DFT results

Within PBEsol, the vanadium niobium sulfide VNbS4 (No. 65) is found to have an average DOS within approximately ±0.2 eV of the Fermi level of 0.650 states/eV per atom.
intermetallic Fe2PtNi (No. 10) (+0.75% (001) biaxial strain) was studied in PBE, where its average DOS within approximately ±0.2 eV of the Fermi level equals 0.918 states/eV per atom, its average band velocity magnitude at EF equals 3.018 10⁵ m/s, its DOS spin polarization near EF equals -61.22 %, its maximum atom-resolved spin moment equals 2.825 μ_B, its energy relative to the unstrained structure equals 1.738 meV atom⁻¹ and its mean biaxial stress (tension positive) equals 2.783 GPa.
intermetallic Nb2CuAl (No. 47) (+1% (001) biaxial strain) was studied in BLYP, where its average DOS within approximately ±0.2 eV of the Fermi level equals 0.714 states/eV per atom.
Nb3MoRu4 (Pmmm) (at 10 GPa) was studied in PBEsol, where its average DOS within approximately ±0.2 eV of the Fermi level equals 1.241 states/eV per atom.
Within LAK, the titanium niobium nitride Ti4NbN5 (No. 12) (+2% (010) biaxial strain) is found to have an average DOS within approximately ±0.2 eV of the Fermi level of 0.430 states/eV per atom.
Within SCAN, intermetallic PtPb4 (No. 125) (at 6 GPa) (remark: doubtful: the k-mesh, or the interpolation on it, may be too coarse) is found to have an average DOS within approximately ±0.2 eV of the Fermi level of 0.419 states/eV per atom.
Within r2SCAN, delta′-Ti2N is found to have an average DOS within approximately ±0.2 eV of the Fermi level of 0.410 states/eV per atom.
Within LDA (VWN), Hf4C3N (No. 65) is found to have an average DOS within approximately ±0.2 eV of the Fermi level of 0.172 states/eV per atom.
intermetallic TiWRu2 (No. 51) was studied in LDA, where its average DOS within approximately ±0.2 eV of the Fermi level equals 0.605 states/eV per atom.
Within PBE, intermetallic Li2Mg (No. 63) is found to have an average DOS within approximately ±0.2 eV of the Fermi level of 0.486 states/eV per atom.
Within PBEsol, hcp Nb (P63/mmc) is found to have an average DOS within approximately ±0.2 eV of the Fermi level of 1.394 states/eV per atom and an average band velocity magnitude at EF of 4.877 10⁵ m/s.
Within LAK, intermetallic Li4Rh2HgPb (No. 160) is found to have an average DOS within approximately ±0.2 eV of the Fermi level of 0.328 states/eV per atom.
D022 NbAl3 (I4/mmm) was studied in PW91, where its average DOS within approximately ±0.2 eV of the Fermi level equals 0.131 states/eV per atom.
NbRuAgAl (F-43m) was studied in PBEsol, where its average DOS within approximately ±0.2 eV of the Fermi level equals 1.018 states/eV per atom and its average band velocity magnitude at EF equals 2.455 10⁵ m/s.
the indium copper oxide InCu3O2 (No. 166) was studied in PW91, where its average DOS within approximately ±0.2 eV of the Fermi level equals 0.049 states/eV per atom.
Within PBEsol, FeSi2 (P4/mmm) (+0.75% uniaxial strain along [100]) is found to have an average DOS within approximately ±0.2 eV of the Fermi level of 0.387 states/eV per atom and an average band velocity magnitude at EF of 2.291 10⁵ m/s.
AuLi2AsTe4 (No. 111) (-0.8% (110) biaxial strain) was studied in PBEsol, where its average DOS within approximately ±0.2 eV of the Fermi level equals 0.378 states/eV per atom, its energy relative to the unstrained structure equals 0.421 meV atom⁻¹ and its mean biaxial stress (tension positive) equals -0.252 GPa.
TaVCN (Pmm2) (+0.75% uniaxial strain along [100]) was studied in rSCAN, where its average DOS within approximately ±0.2 eV of the Fermi level equals 0.644 states/eV per atom.
Within PBE+SOC, SnSi2Ge3 (No. 156) (uniaxial strain ε = +1.6% along [1-100]) is found to have an average DOS within approximately ±0.2 eV of the Fermi level of 0.028 states/eV per atom.
Within optB88-vdW, Ni3IrGe2Si2 (No. 107) (uniaxial strain ε = -1% along [110]) is found to have an average DOS within approximately ±0.2 eV of the Fermi level of 0.229 states/eV per atom.
Within LDA, NbWSe3Te (No. 156) is found to have an average DOS within approximately ±0.2 eV of the Fermi level of 0.666 states/eV per atom.
Within PBE, Ta3Mo3ZnGe (R3) (+2.4% uniaxial strain along [0001], other dimensions held) is found to have an average DOS within approximately ±0.2 eV of the Fermi level of 0.833 states/eV per atom, an energy relative to the unstrained structure of 8.312 meV atom⁻¹ and a stress along the uniaxial loading direction (positive for tension) of 6.820 GPa.
BaLu2Ti (P-6m2) was studied in PBEsol, where its average DOS within approximately ±0.2 eV of the Fermi level equals 1.180 states/eV per atom and its average band velocity magnitude at EF equals 2.698 10⁵ m/s.
the cobalt sulfide CoS (No. 129) was studied in LDA (VWN), where its average DOS within approximately ±0.2 eV of the Fermi level equals 1.072 states/eV per atom, its average band velocity magnitude at EF equals 2.455 10⁵ m/s, its DOS spin polarization near EF equals 7.69 % and its maximum atom-resolved spin moment equals 0.122 μ_B.
YNb3C3 (P-6m2) (-3% biaxial strain in the (0001) plane) was studied in WC, where its average DOS within approximately ±0.2 eV of the Fermi level equals 0.526 states/eV per atom.
GeIn2S2Te2 (No. 119) was studied in PBEsol, where its average DOS within approximately ±0.2 eV of the Fermi level equals 0.261 states/eV per atom.
the zirconium tantalum silicide ZrTa3Si4 (No. 25) was studied in PBEsol, where its average DOS within approximately ±0.2 eV of the Fermi level equals 0.465 states/eV per atom.
GaVC2 (P3m1) (+4.5% uniaxial strain along [0001]) was studied in RPBE (remark: doubtful), where its average DOS within approximately ±0.2 eV of the Fermi level equals 0.256 states/eV per atom.
Within PBEsol, Co2Ni2GeSi3 (No. 6) (at the lattice parameters of Ir2Ni2GeSi3) is found to have an average DOS within approximately ±0.2 eV of the Fermi level of 0.365 states/eV per atom.
NaCl-type AlAs was studied in optB88-vdW, where its average DOS within approximately ±0.2 eV of the Fermi level equals 0.434 states/eV per atom and its average band velocity magnitude at EF equals 7.134 10⁵ m/s.
Within PBEsol, ordered Hf0.6Zr0.4N (No. 166) (at 4 GPa) is found to have an average DOS within approximately ±0.2 eV of the Fermi level of 0.317 states/eV per atom.
the strontium ruthenium oxide SrRuO3 (No. 74) was studied in PBE, where its average DOS within approximately ±0.2 eV of the Fermi level equals 0.389 states/eV per atom, its DOS spin polarization near EF equals -52.47 % and its maximum atom-resolved spin moment equals 1.068 μ_B. In experiments on SrRuO3 (perovskite, Pnma), the ordered moment is 1.4 μB (for Ru, neutron diffraction).